First-principles data

Calculations on Al3Hf (I4/mmm) (D0_22 structure, 0.2 at.% excess Al) with r2SCAN + transition-state theory with r2SCAN vibrations (remark: this method missed its lab check on diffusion in compounds; a lower path may exist) yield a Arrhenius activation energy at 300 °C of the net-transport (not tracer) diffusivity of Al (in the basal plane) of 1.57 eV, a log10 of the net-transport (not tracer) diffusivity of Al in cm²/s at 100 °C (in the basal plane) of -24.2, a log10 of the net-transport (not tracer) diffusivity of Al in cm²/s at 300 °C (in the basal plane) of -16.9, a log10 of the net-transport (not tracer) diffusivity of Al in cm²/s at 400 °C (in the basal plane) of -14.8, a prefactor of the net-transport (not tracer) diffusivity of Al (in the basal plane) of 0.0009 cm²/s and an activation volume of the net-transport (not tracer) diffusivity of Al (in the basal plane) of 0.25 atomic volumes.